DFT results

inverse spinel NiMn2O4 (Imma)
functional: r2SCAN+U
% change in a per 1% change in cell volume: 0.32
percentage b-axis strain at 1% volumetric strain: 0.36
percent change in lattice parameter c per 1% change in volume: 0.32